Computed values

| crystal | symmetry | method | volume per atom [Å3/atom] |
|---|---|---|---|
| Pd7SbP2 | I4/mmm, no. 139 | DFT-r2SCAN | 15.7 |